Computed values

Q: What does CHGNet 0.3.0 (machine-learned potential) give for CuAu-ordered GaSb0.5As0.5?
A: The V/N is 26.7 Å³ per atom.

Q: What does DFT-LDA give for the neutral point defect V_Al in AlCNb2 MAX phase (P63/mmc, #194) (32-atom supercell, elemental reference states) (remark: doubtful: it includes the strain energy of another functional's geometry)?
A: The energy of formation is 3.53 eV.

Q: What does r2SCAN meta-GGA give for the point defect Cu_Hf (site 1 of 2) in ordered Hf0.75Zr0.25O2 (I-42m, #121) (sublattice concentration 1/6)?
A: The computed widest DOS gap near the Fermi level EF is 3.741 eV and the computed energy of the lowest unoccupied state relative to the highest occupied state is 0.295 eV.

Q: What does DFT (PBE) give for the point defect C_P in 2H-AlP (sublattice concentration 1/18)?
A: The a-axis length is 3.848 angstrom, the cell parameter along the c axis is 6.314 angstrom, the average distance from the dopant site to its 4 nearest neighbors is 2.009 angstrom and the lattice volume change on a per-atom basis is -2.962 %.